DFT results

With r²SCAN+D3(BJ), we obtain for Bi3SbS2Te4 (space group Cm) an average layer-to-layer distance of 10.05 Å. With MACE-MPA-0+D3(BJ) (machine-learned potential), we obtain for In3Sb3SeTe2S6 (space group Cm) a bulk modulus B_0 of 34 GPa. With HSE06, we obtain for InCl (space group Cmcm) a computed widest band gap in the vicinity of the Fermi level of 1.657 eV and a computed energy gap between occupied and unoccupied states of 1.657 eV. With PBEsol, we obtain for a neutral missing In atom (next to 3 As and 1 P) in CuPt-ordered InP0.5As0.5 (space group R3m) (28-atom cell, from the pure elements) an energy of formation of 3.38 eV.